{"compound": "RhTeBr", "space_group": "P3m1", "method": "LDA", "elastic constant C33 [GPa]": 26.96, "elastic constant C44 [GPa]": 12.53, "Poisson's ratio (Hill average)": 0.291}
{"compound": "Ag₂Br₆Ir", "space_group": "#148", "system": "lattice parameters set to Ag₂IrCl₆ values", "method": "r2SCAN+D3(BJ)", "elastic constant C33 [GPa]": 79.58, "elastic constant C44 [GPa]": 23.50, "Poisson's ratio (Hill average)": 0.387}